DFT results

| Compound | Symmetry | System | Functional | Remark | Frequency of the lowest Γ-point optical mode (negative values denote imaginary frequencies) [cm^-1] |
|---|---|---|---|---|---|
| GdSnN | P4/nmm | under 2 GPa | HSEsol | - | 30.13 |
| SnCdSeTe | P63mc | at the lattice parameters of SnZnSeTe | rVV10 | - | 17.26 |
| LiAgSe | F-43m | - | PBEsol | - | 125.0 |
| Nb2Se | P4/nmm | - | rVV10 | - | 50.89 |
| MnPd5 | P-62m | - | HISS | not the ground state | 77.05 |
| PdNiO2 | R-3m | (0001)-plane biaxial strain: -0.5% | r2SCAN | - | 146.5 |
| Mo2Co2PtNi | P4/mmm | at the lattice parameters of Fe2Co2PtNi | HSE06 | - | 90.15 |
| V2Pd8NiRu | C2/m | +2.4% strain along the [010] axis, no transverse cell relaxation | PBEsol | - | -69.64 |
| BeHg4SSe4 | R3m | - | PBEsol | - | 16.85 |
| CePdSb | P63/mmc | - | PBEsol | - | -58.28 |
| ordered CdGe0.5Si0.5As2 | I-4 | under 1.5 GPa | r2SCAN | - | 46.37 |
| Co2NiAl | P4/mmm | under 6 GPa | BEEF-vdW | - | 189.8 |